Relaxed structures from a DFT study of the reaction Ti(N(CH3)2)4* + H* → Ti(N(CH3)2)3* + HN(CH3)2* on Si-terminated C54-TiSi2(111) precovered with 13.2 H per nm²

They can include metastable forms and reference structures, such as a clean host or a free molecule. Learned potentials proposed many of the starting structures, and made any amorphous part.

A slab (H24Si64Ti32), relaxed in rev-vdW-DF2 with the first 40 atoms held:
120
Lattice="13.9682 0 0 -5.9337 13.0041 0 0 0 27.5" pbc="T T F"
Si 10.981 0.555 6
Si 1.509 2.181 6
Si 6.006 3.806 6
Si 10.502 5.432 6
Si 1.03 7.057 6
Si 5.526 8.683 6
Si -3.946 10.308 6
Si 0.551 11.934 6
Si 8.08 1.548 6.934
Si -1.392 3.174 6.934
Si 3.104 4.799 6.934
Si 7.601 6.425 6.934
Si -1.871 8.05 6.934
Si 2.625 9.676 6.934
Si 7.122 11.301 6.934
Si -2.35 12.927 6.934
Ti 13.449 0.798 7.256
Ti 3.977 2.423 7.256
Ti 8.473 4.049 7.256
Ti -0.999 5.674 7.256
Ti 3.498 7.3 7.256
Ti 7.994 8.925 7.256
Ti -1.478 10.551 7.256
Ti 3.019 12.176 7.256
Ti 6.051 0.165 8.19
Ti 10.548 1.791 8.19
Ti 1.076 3.416 8.19
Ti 5.572 5.042 8.19
Ti 10.068 6.667 8.19
Ti 0.597 8.293 8.19
Ti 5.093 9.918 8.19
Ti -4.379 11.544 8.19
Si 1.948 1.04 8.512
Si 6.445 2.666 8.512
Si 10.941 4.291 8.512
Si 1.469 5.917 8.512
Si 5.965 7.542 8.512
Si -3.506 9.168 8.512
Si 0.99 10.793 8.512
Si 5.486 12.419 8.512
Si 8.523 0.422 9.431
Si 13.012 2.04 9.439
Si 8.025 5.297 9.425
Si -1.455 6.942 9.434
Si 3.039 8.569 9.429
Si 7.561 10.203 9.396
Si -1.888 11.81 9.428
Si 3.507 3.654 9.474
Si 4.339 1.264 9.746
Si 8.809 2.906 9.687
Si -0.65 4.508 9.714
Si 3.81 6.165 9.702
Si 8.323 7.808 9.695
Si -1.1 9.412 9.742
Si 3.392 11.056 9.704
Si 7.892 12.678 9.728
Si -3.984 10.425 10.5
Si 0.547 12.008 10.638
Si 10.967 0.635 10.699
Si 1.449 2.241 10.726
Si 5.961 3.872 10.689
Si 10.4 5.522 10.664
Si 0.954 7.086 10.716
Si 5.532 8.797 10.665
Ti 6.245 6.378 10.944
Ti 6.79 1.504 10.953
Ti 11.245 3.135 10.954
Ti -3.2 8.035 11.013
Ti 5.914 11.284 10.999
Ti -3.586 12.861 11.049
Ti 1.761 4.728 11.065
Ti 1.421 9.59 11.154
Ti 8.35 4.097 11.919
Ti -1.237 5.74 11.855
Ti 3.479 7.451 11.928
Ti 2.959 12.265 11.919
Ti 13.37 0.839 11.972
Si 9.219 1.769 12
Ti 3.917 2.441 11.967
Si 4.178 5.043 12.034
Si 8.58 6.6 12.006
Ti 7.923 8.945 11.968
Si 3.905 9.995 12.009
Ti -1.451 10.566 11.99
Si -0.407 3.352 12.149
Si 4.912 0.044 12.226
Si -0.817 8.193 12.173
Si 8.311 11.502 12.186
H 1.943 8.439 12.572
Si -3.835 10.036 12.808
H 1.965 4.68 12.929
Si 6.443 2.581 13.236
Si 10.869 4.252 13.206
H 3.636 6.058 13.232
Si 5.941 7.48 13.198
Si 1.956 0.94 13.296
H 8.603 7.642 13.252
Si 0.82 11.131 13.251
Si 5.479 12.357 13.262
H -2.475 5.718 13.388
H 4.471 8.14 13.447
H 6.636 8.894 13.446
H -1.038 9.311 13.356
H 1.688 12.449 13.386
H 12.097 0.783 13.497
H 0.461 1.464 13.537
H 2.658 2.351 13.529
H 4.947 3.107 13.513
H 7.11 4.018 13.461
H 9.355 4.781 13.452
Si 0.555 5.199 13.457
H 3.987 12.927 13.473
H -2.623 10.773 13.568
H 6.147 6.834 14.536
H 2.204 0.272 14.616
H 6.73 1.925 14.553
H 11.142 3.648 14.551
H 5.698 11.715 14.598
H 0.965 10.661 14.678
H 0.872 4.818 14.88
